DFT results

monoclinic Ti2YSrO6 (Pc, no. 7)
functional: r2SCAN+U
formation energy from the elements: -3.50 eV/atom

monoclinic Ta3Y2SmO12 (C2/c, no. 15)
functional: HSE06
remark: 4f levels left out
computed Eg (with SOC): 5.70 eV

tetragonal GaCuGeSiAs4 (I-4, no. 82), wavelength: 193
functional: HSE06 with independent particles
absorption coefficient α at λ = 193 nm from the HSE06 band structure: 171.90 per μm
HSE06 high-frequency dielectric constant in the independent-particle approximation: 11.83

Zr2SnGeTe2 (P4/nmm), spin-orbit: if heavy
functional: the bands' velocities (r2SCAN, with PBEsol's spin-orbit correction)
plasma energy ħω_p calculated with r2SCAN, including any SOC shift: 2.09 eV